First-principles data

Calculations on IrCo2Al (Immm) with PET-OMat-S (machine-learned potential) yield a bulk modulus B of 190 GPa.